optB88-vdW run on LaPt4Zn (F-43m), neutral La vacancy, 24-atom cell, from the pure elements (remark: doubtful: it includes the strain energy of another functional's geometry) finished: defect formation energy = 4.18 eV
DFT-LDA run on BSF (P2₁/m), neutral B-site vacancy, 24-atom supercell, referenced to the pure elements (remark: doubtful: it includes the strain energy of another functional's geometry) finished: defect formation energy = 3.89 eV
r²SCAN run on ordered Ba₀.₇₅Sr₀.₂₅Mg (P4/mmm), neutral Mg-site vacancy (14-fold site), 32-atom supercell, referenced to the pure elements finished: defect formation energy = 0.57 eV
HSE run on Hg₂Zn₅S₆Te (R3m), neutral Hg-site vacancy (site 1 of 2), 42-atom supercell, referenced to the pure elements (remark: doubtful: it includes the strain energy of another functional's geometry) finished: defect formation energy = 2.56 eV